Within PBE+U, Ca$_2$CoF$_6$ in Cmce is found to have an a of 16.16 Å, a unit cell dimension b of 5.452 Å and a lattice constant c of 5.445 Å.